DFT results

rev-vdW-DF2 predicts that RbKAuAs [P21/m, monoclinic] has a formation energy from the elements of -0.5 eV per atom.
r²SCAN gives ordered Mg0.25Zn0.75S0.75Te0.25 [P3m1, trigonal] a formation energy from the elements of -1.0 eV per atom.
MS2 gives CaZn2SSe2 [I-4m2, tetragonal] (remark: doubtful: it includes the strain energy of another functional's geometry) a formation energy from the elements of -1.0 eV per atom.
RPA@r²SCAN predicts that Cr3Ge [Pm-3n, cubic] has a formation energy from the elements of -0.1 eV per atom.
DFT-LDA gives LaZn2Al2 [I4/mmm, tetragonal] a formation energy from the elements of -0.5 eV per atom.
HSE gives Zr2Ge [I4/mcm] a formation energy from the elements of -0.8 eV per atom.
HSE gives LiTiPtAl [F-43m, cubic] (remark: doubtful: it includes the strain energy of another functional's geometry) a formation energy from the elements of -1.0 eV per atom.
RPA@r²SCAN gives NaLiS [F-43m, cubic] a formation energy from the elements of -1.4 eV per atom.
GGA-PBEsol gives ordered Hf0.5Ti0.5Zn2 [Pmmm, orthorhombic] a formation energy from the elements of -0.2 eV per atom.
GGA-PBEsol gives NaGeP [P63mc, hexagonal] a formation energy from the elements of -0.3 eV per atom.
r²SCAN gives AlIn3Ga2As2P4 [C2, monoclinic] a formation energy from the elements of -0.4 eV per atom.
vdW-DF3-opt2 gives Ca4Ru [Pm-3m, cubic] a formation energy from the elements of 0.1 eV per atom.
r²SCAN predicts that In4BP5 [R3m, rhombohedral] has a formation energy from the elements of -0.1 eV per atom.
TM predicts that Nb3MoAl2C2 [P3m1, trigonal] (remark: doubtful: it includes the strain energy of another functional's geometry) has a formation energy from the elements of -0.5 eV per atom.
PET-OMat-S+D3(BJ) (machine-learned potential) gives ordered Ba1.5Sr0.5BiInS5 [Cm, monoclinic] a formation energy from the elements of -1.4 eV per atom.
MACE-MPA-0 (machine-learned potential) gives NbPd2Al [P4/mmm] a formation energy from the elements of -0.6 eV per atom.
MS-B86bl gives chalcopyrite AgGaS2 [I-42d] (remark: doubtful: it includes the strain energy of another functional's geometry) a formation energy from the elements of -0.4 eV per atom. As measured, it has a formation enthalpy of -0.7846 eV/atom (298 K, EMF).
r²SCAN+SOC predicts that Hf3VN4 [P-6m2, hexagonal] has a formation energy from the elements of -1.6 eV per atom.
PET-OMat-S (machine-learned potential) gives In3BP3Sb [Amm2] a formation energy from the elements of 0.0 eV per atom.
vdW-DF-cx predicts that ScHfN2 [P63/mmc, hexagonal] (remark: doubtful: it includes the strain energy of another functional's geometry) has a formation energy from the elements of -2.3 eV per atom.
GGA-PBEsol gives Ti2VPd3Ge3 [Amm2, orthorhombic] (remark: not the ground state; doubtful) a formation energy from the elements of -0.6 eV per atom.
optB86b-vdW predicts that In2SnBi2 [C2/m, monoclinic] (remark: doubtful: it includes the strain energy of another functional's geometry) has a formation energy from the elements of 0.0 eV per atom.
GGA-PBEsol predicts that Lu3ScN2O3 [Cm, monoclinic] has a formation energy from the elements of -2.6 eV per atom.
GGA-PBEsol gives Cr5Pt [Cmmm] (remark: doubtful) a formation energy from the elements of 0.1 eV per atom.
WC predicts that SrPbN2 [I-42d, tetragonal] has a formation energy from the elements of -0.2 eV per atom.
rSCAN predicts that SrCaAuBi [F-43m, cubic] has a formation energy from the elements of -0.9 eV per atom.
r²SCAN+rVV10 gives ScMgAlO4 [R3m, rhombohedral] (remark: doubtful: it includes the strain energy of another functional's geometry) a formation energy from the elements of -3.4 eV per atom.
GGA-PBEsol gives ordered Mg0.5Zn0.5Se [R-3m, rhombohedral] a formation energy from the elements of -0.8 eV per atom.
SCAN+rVV10 predicts that MgGa2O4 [R3m, rhombohedral] has a formation energy from the elements of -2.4 eV per atom.
DFT-LDA gives ordered CrSe0.25S1.75 [Cm, monoclinic] (remark: doubtful: it includes the strain energy of another functional's geometry) a formation energy from the elements of -0.8 eV per atom.
r²SCAN+D4 gives CdAgCl3 [P-31m, trigonal] (remark: doubtful: it includes the strain energy of another functional's geometry) a formation energy from the elements of -1.1 eV per atom.
HSE predicts that ordered Fe4CoSn0.5Si0.5 [I4/mmm, tetragonal] has a formation energy from the elements of 0.0 eV per atom.